Calculated properties

compound	space group	system	theory	remark	result
K2BiSbS2Se2	Cm	-	DFT (r2SCAN)	-	theoretical energy band gap 1.21 eV
infinite-layer SrCuO2	P4/mmm	Al substituting for Cu, 25% Al	mBEEF	doubtful: the average over energy may be far from the value at the Fermi level itself, and can even change the other way	electronic density of states near the Fermi level (within about 0.4 eV) 0.126 states/eV per atom
WMo2SnS8	P3m1	neutral S vacancy (site 2 of 8), 36-atom cell	rVV10	-	electronic density of states near the Fermi level (within about 0.4 eV) 0.199 states/eV per atom
cubic intermetallic LaScGa2	Fm-3m	neutral H_i, 32-atom cell	hybrid DFT (HSE06)	-	electronic density of states near the Fermi level (within about 0.4 eV) 0.366 states/eV per atom
monoclinic ScO2 (scandium dioxide)	C2/m	Lu_Sc, 1 in 8	WC	doubtful: it includes the strain energy of another functional's geometry	substitution energy E_sub 0.14 eV
rhombohedral lanthanum zirconium oxide La6ZrO12	R-3	neutral V_O (next to 4 La), 38-atom cell, from the pure elements	hybrid DFT (HSE06)	doubtful: it includes the strain energy of another functional's geometry	formation energy -2.21 eV
trigonal intermetallic Fe2Co2PtNi	P-3m1	-	EAM (force field)	without LO-TO splitting	maximum zone-center phonon frequency (no LO-TO splitting) 296 1/cm
hexagonal titanium palladium germanide TiPdGe	P-6m2	neutral Ti_Ge, 36-atom cell	DFT (r2SCAN)	-	average outward breathing displacement of the defect's nearest neighbours -0.007 angstrom; displacement d_max of the most displaced host atom 0.199 angstrom
CsCl-type PdAl	-	bismuth atom occupying an aluminum lattice site, 1-in-16 replacement	rev-vdW-DF2	-	electronic density of states near the Fermi level (within about 0.4 eV) 0.329 states/eV per atom
cubic sodium rhodium fluoride NaRhF6	Fm-3m	(001) surface, 12.5 Å film	DFT (LDA)	-	electronic density of states near the Fermi level (within about 0.2 eV) 0.942 states/eV per atom; spin polarization around the Fermi energy -99.92 %; largest on-site spin moment 1.129 μB
monoclinic intermetallic NiAg2CuIr3	Cm	-	DFT (r2SCAN)	-	average bond length from Cu to its 12 closest atoms 2.718 angstrom; average bond length from Ir to its 12 closest atoms 2.712 angstrom
TiPt2Cu	I4/mmm	-	DFT (r2SCAN)	-	electronic density of states near the Fermi level (within about 0.2 eV) 0.421 states/eV per atom; Fermi-surface average of v_F 5.078 10⁵ m/s